Task: estimate the DFT-PBEsol result for randomly placed Si vacancies in CoSi2 (space group Fm-3m) (12.1 per 100 lattice sites, or 18% of the Si sites, begun with parallel moments) (remark: the lattice partly rebuilt itself on relaxing; a cell changed shape, which a film might not allow; not fully relaxed).
Answer: shortest distance from Co to the nearest Co 2.39 Å, shortest distance from Co to the nearest Si 2.10 Å and shortest distance from Si to the nearest Si 2.35 Å